Simulation summary

When the recoil ejection of F from the surface of Si(100)-(2×1):Cl surface (one Cl per dimer atom) after substitution of F for Cl at 1.7 sites/nm² (kick along the outward normal to the F atom, which has 1 F-Si bond to the surface and lies 0.44 Å below the highest atom, 1.18 nm² cell at 0 K, one trajectory after a recoil of 6.889 eV) is calculated with r2SCAN molecular dynamics, the peak magnitude of the restoring force acting on the F recoil is 4.14 eV/Å, the upward shift of the fluorine atom where the force is largest is 0.45 Å, the exit angle relative to the surface normal as the fluorine breaks free is 18 degrees, the in-plane E$_{k}$ of the F recoil as it escapes the surface is 0.07 eV, the slab kinetic energy at the moment of F escape is 0.34 eV and the displacement of the most displaced slab atom as the fluorine atom clears the surface is 0.42 Å.
We ran LAK on r2SCAN geometries on the metal atom (of those within 4 Å) whose 1s level changes most at an O vacancy (charge +2) in amorphous mixed oxide of indium, gallium and zinc in the atomic proportions 3:1:1 (remark: such values missed their lab check, which had only other elements; a learned potential made the glass; some sites aren't minima in HSE06; some sites include a lasting rearrangement of the glass) and found that its site-averaged magnitude of C_Q for ¹¹⁵In (10 sites with In in that position) is 296 MHz, its unsigned quadrupolar coupling C_Q of the ¹¹⁵In nucleus, lowest value among 10 sites where the species is In is 115 MHz, its largest ¹¹⁵In NMR quadrupolar coupling magnitude C_Q among 10 sites where the atom in question is indium is 634 MHz, its 1σ spread in the magnitude of C_Q(¹¹⁵In) across 10 In sites is 144 MHz, its site-averaged magnitude of C_Q for ¹¹⁵In coordinated to 4 O (3 sites) is 402 MHz and its site-averaged magnitude of C_Q for ¹¹⁵In coordinated to 5 O (7 sites) is 250 MHz.
We ran r2SCAN+rVV10 on a surface Ru atom (bonded to H and 9 Ru, and to Si of the adsorbate; 0.1 Å above the adsorbate-free surface's top heavy atom; one of 2 alike) beside reacted SiH3 (split into SiH (on Ru) and 2 × H (on Ru)) on clean Ru(0001) surface (coverage 0.99 per nm²) (remark: other products may be lower) and found that its internuclear distance of the ruthenium-hydrogen bond is 1.80 Å, its smallest bonded Ru–Ru distance is 2.64 Å, its longest Ru–Ru bond length is 2.84 Å and its Ru–Si(ads) bond length is 2.37 Å.
We ran r2SCAN+rVV10 on the etch step (*N)Si(OH)3 + H2O(g) → *NH + Si(OH)4(g) (H2O breaking the last Si-N back bond; once the site has reacted with 2 H2O) on amorphous Si$_{3}$N$_{4}$ with NH$_{2}$ and NH surface densities of 4.3 and 4.3 nm⁻² (at the Si that starts bonded to O at 1.62, O at 1.64, O at 1.64 and N at 1.75 Å, whose 1.75 Å bond breaks, 1.16 nm² cell) (remark: one patch of a glass that a learned potential made; one site of one small amorphous model; the surface is metastable, as it has a lower form) and found that its pre-reaction highest occupied energy level of the slab with respect to vacuum is -5.31 eV, its position of the slab's lowest empty level prior to reaction, with the vacuum level set to zero is -1.26 eV, its change in surface-normal dipole per cell at the TS vs. the pre-reaction surface (outward positive) is 0.16 e Å and its q$_{Hirshfeld}$(reacting Si, TS) is 0.50 e.
We ran RPBE ΔSCF on r2SCAN+rVV10 geometries on a C atom (in C2H5Zn; bonded to 2 H, C and Zn) of the adsorbed product of the step ZnEt2 → ZnEt* + Et* on bare Mo(110) (coverage 0.89 per nm²) (remark: not checked against measurements; the product may have lower forms; a charge-transfer final state, so the main line may lie higher) and found that its core-level C 1s binding-energy shift (relative to C bonded to 2 H, C and Zn in gaseous ZnEt2, after adding the adsorbate-free surface's work function) is -1.73 eV.
We ran harmonic transition-state theory on optB88-vdW//rev-vdW-DF2 on the reaction ring-C6* → chain-C6* on Ni/Si-terminated NiSi(111) (chain-C6: a chain of bare carbon atoms, ring-C6: a ring of bare carbon atoms) (remark: the same calculation in rev-vdW-DF2 missed its lab check on barriers; the surface itself rearranges) and found that its log10(k$_{1}$/s⁻¹), forward step, T = 200 °C is -8.1, its log10(k$_{1}$/s⁻¹), forward step, T = 300 °C is -4.2, its log10(k$_{1}$/s⁻¹), forward step, T = 400 °C is -1.4 and its log10 of the reverse rate constant in s⁻¹ at 300 °C is 1.5.
When hydrolysis of the Si–Ge bond in the SiGe cluster model SiHF$_{2}$-GeH$_{3}$ by H2O in aqueous solution (3 further explicit waters, in pure water, associative path) is calculated with r2SCAN-D4/SMD//B3LYP-D4 (remark: this method missed its lab check; the change with temperature is unreliable; ωB97M-V's barriers for Ge and SiGe are far above those from measured etch rates), the log10 k (Eyring, per bond, k in s⁻¹, 80 °C, pure water) is 3.3 and the log10 k (Eyring, per bond, k in s⁻¹, 160 °C, pure water) is 3.7.
When cation-codoped polar orthorhombic HfO$_{2}$ containing Gd (6.25% of cation sites) and Nb (6.25% of cation sites) (stress-free, one quasi-random Hf28Gd2Nb2O64 cell, uniform polarization reversal with the polar and spacer layers swapping roles) is calculated with r2SCAN+rVV10 (remark: not checked against measurements), the energy of the polarization-reversed state with respect to the starting state, for a fixed dopant arrangement is -1.8 meV per formula unit and the P$_{s}$ = ΔP/2 along the c axis is 53.8 μC cm⁻².